Crystal, System, Functional, Highest Hirshfeld spin population on one cyclopentadienyl ligand, Hirshfeld spin density on the methoxy group
gaseous HfCp2(OMe), name: bis(cyclopentadienyl)(methoxo)hafnium, ωB97X-D3(BJ), 0.13, 0.01